Calculated properties

the PbFCl-type NdSeF(100) surface (8.0 Å slab) was studied in PET-OMat-S (machine-learned potential), where its E_surf equals 0.62 J/m².
the Hf₃TaNb₂C₆(010) surface (C2/m, monoclinic) (4.8 Å slab) was studied in PET-MAD-S 1.6 (machine-learned potential), where its E_surf equals 3.77 J/m².
Within r2SCAN+rVV10, the (110) surface of La2RhSn4 (Amm2) (8.1 Å film) is found to have an E_surf of 1.16 J/m².
Within HISS, the VOF(001) surface (Pnma, orthorhombic) (10.3 Å slab) (remark: doubtful: it includes the strain energy of another functional's geometry) is found to have an E_surf of 2.37 J/m².
the CaZrIr₂(110) surface (P4/mmm, tetragonal) (11.4 Å slab) was studied in r2SCAN+SOC, where its E_surf equals 1.72 J/m².
the Cu₄Al(101̄1) surface (P3̄m1, trigonal) (9.0 Å slab) was studied in HSE06 (remark: doubtful: it includes the strain energy of another functional's geometry), where its E_surf equals 1.32 J/m².
Within optPBE-vdW, the ordered In₀.₆Ga₀.₄P₀.₂As₀.₈(010) surface (Cm, monoclinic) (8.3 Å slab) (remark: doubtful: it includes the strain energy of another functional's geometry) is found to have an E_surf of 0.60 J/m².
Within rMS-RPBEl, the cubic Cs₂HfBr₆(111) surface (12.4 Å slab) (remark: doubtful: it includes the strain energy of another functional's geometry) is found to have an E_surf of 0.01 J/m².
Within r2SCAN+SOC, the Sc₃Ir₂Cu(100) surface (Cmmm, orthorhombic) (4.6 Å slab) (remark: doubtful: it includes the strain energy of another functional's geometry) is found to have an E_surf of 1.55 J/m².
Within PBEsol, the body-centered cubic V(112̄0) surface (10.7 Å slab) is found to have an E_surf of 2.66 J/m². Experimentally, V (bcc, Im-3m) has a mean surface energy of 2.5 J/m².
Within PET-OMAD-S (machine-learned potential), the YB₂C₂(101) surface (I4/mcm, tetragonal) (10.6 Å slab) is found to have an E_surf of 1.85 J/m².
The (100) surface of CaTi2Ir2 (I4/mmm) (8.4 Å film) was studied in BLYP (remark: doubtful: it includes the strain energy of another functional's geometry), where its E_surf equals 1.52 J/m².